Computed values

Formula & Space group & System & Theory & Theoretical smallest direct gap [eV] \\
\hline
FLaTe & P4/nmm, #129 & (100) slab, 6.4 Å thick & PBE+D3(BJ) & 0.875 \\